Calculated properties

- Cl-passivated Si(100)-2×1 with each dimer atom bonded to one Cl, reaction BCl3 → BCl2* + Cl* (opening one of the surface's Si-Si bonds), 1.18 nm² supercell: rev-vdW-DF2//r2SCAN+rVV10 (remark: r2SCAN+rVV10 missed its lab check on barriers) ΔE‡ (from the adsorbed state) 2.69 eV, ETS relative to the separated reactants 2.46 eV
- a-SiO2 (4.1 OH/nm²), reaction O-H* + APTES → O-Si(OEt)2(C3H8N)* + EtOH (APTES = (3-aminopropyl)triethoxysilane), 1.45 nm² supercell: r2SCAN+rVV10 (remark: this method missed its lab check on barriers; a lower path may exist; one patch of a glass that a learned potential made; the slab has a lower form) ΔE‡ (from the adsorbed state) 1.12 eV, ETS relative to the separated reactants -0.64 eV